DFT results

crystal, space group, method, mass density [g cm⁻³], energy relative to the most stable decomposition products [meV per atom], crystal binding energy relative to isolated atoms [eV/atom], DOS at EF [per eV per atom]
Hf2Al4C5, "R-3m, rhombohedral", DFT (PBE), 6.63, 23, 6.37, 0.18